{"formula": "amorphous InGaZnO4", "case": "O atom (of a hydroxyl; neighbours Ga at 1.89 Å (which has 4 O), Ga at 1.89 Å (4 O); H at 1.005 Å; 1.0 Å from the defect) at interstitial H (charge +1; as a hydroxyl; nearest metals Ga at 2.4 Å, Zn at 2.6 Å, Ga at 2.6 Å, Ga at 3.1 Å and Zn at 3.1 Å)", "xc": "LAK with a full core hole on r2SCAN geometries", "remark": "such values missed their lab check; a learned potential made the glass", "O K-edge XANES onset shift (same atom, with defect minus without) [eV]": 1.92, "centre-of-gravity shift of the O K-edge absorption spectrum with respect to the same atom in the defect-free cell [eV]": 1.30}